Computed values

Formula  Case  Functional  Remark  Average ECN of In  Average bond length around indium [Å]  avg. In partial charge (Bader) [e]  Minimum distance between indium atoms [Å]  Shortest In–V_O distance [Å]  Average change in host bond vectors far from the dopant sites [Å]
unsupported 6-cation-layer HfO2 (-111) slab cleaved from the monoclinic P21/c phase  indium doping in the outermost cation plane, 2 In in place of Hf plus 1 O vacancy per 44 Å², bare surfaces  r2SCAN+rVV10  not checked against measurements  5.35  2.173  1.92  3.34  2.18  0.01